Compound	Case	Theory	Remark	Result
pristine Ru(0001)	reaction [C6H4FN]H* + Ru(EtCp)2 → [C6H4FN]Ru(EtCp)* + EtCpH (Ru(EtCp)2 = bis(ethylcyclopentadienyl)ruthenium) at a full inhibitor layer of FC6H4NH2 (bound by FC6H4NH2 → C6H5NF* + ½ H2; 2.5 per nm²), less one molecule per cell,, surface cell area 1.57 nm²	r²SCAN+rVV10	-	atoms-in-molecules (AIM) charge of the reacting N atom at the transition state -1.21 e; atoms-in-molecules (AIM) charge of the reacting H atom at the transition state 0.25 e; atoms-in-molecules (AIM) charge of the reacting Ru atom at the transition state 0.82 e; atoms-in-molecules (AIM) charge of the reacting C atom at the transition state -0.13 e
OH-terminated amorphous SiO₂ (4.1 OH nm⁻²)	MoO2Cl2 adsorbed on a full inhibitor layer of phenylphosphonic acid (bound by PhPO3H2 + OH* → PC6H6O3* + H2O; 3.4 per nm²), surface cell area 1.45 nm²	HSE06-D3(BJ)//r²SCAN+rVV10	not checked against measurements; one patch of a glass that a learned potential made; the slab has a lower form	energy change on adsorption of the intact molecule (negative if bound) -1.22 eV
OH-terminated amorphous HfO₂ (6.7 OH nm⁻²)	reaction Hf(NMe2)4 → HfC8H24N4(H)* (in which the surface's O-H bond parts, with what it took from the surface in brackets; Hf(NMe2)4 = tetrakis(dimethylamido)hafnium) at a full inhibitor layer of imidazole (bound by imidazole + OH* → C3H3N2* + H2O; 3.3 per nm²), less one molecule per cell,, 1.19 nm² supercell, gas pressure 10 Pa	transition-state theory on rev-vdW-DF2//r²SCAN+rVV10	not checked against measurements; from a constrained structure, not a true saddle; one patch of a glass that a learned potential made; the product can fall back, so it assumes a further step that takes 1 s; with estimated vibrations	lg(r_net / s⁻¹) per site, competing pathways excluded, T = 150 °C 0.3; lg(r_net / s⁻¹) per site, competing pathways excluded, T = 250 °C -3.8; lg(r_net / s⁻¹) per site, competing pathways excluded, T = 350 °C -6.5
bare TiN(100)	reaction [C11H19O2]* + Ru(EtCp)2 → EtCp* + [C11H19O2]Ru(EtCp)* (Ru(EtCp)2 = bis(ethylcyclopentadienyl)ruthenium) at a full inhibitor layer of 2,2,6,6-tetramethyl-3,5-heptanedione (enol) (bound by Hthd → C11H19O2* + ½ H2; 1.7 per nm²), 1.78 nm² cell, gas at 10 Pa	transition-state theory on optB88-vdW//r²SCAN+rVV10	not checked against measurements; from a constrained structure, not a true saddle; its electronic state is in doubt; with estimated vibrations	Arrhenius activation energy for reaction from the adsorbed state (250 °C) 6.16 eV; log10 of the surface reaction rate constant relative to the adsorbed state, k in s⁻¹, T = 250 °C -45.8; log10 of the reaction probability per impingement at T = 250 °C -56.5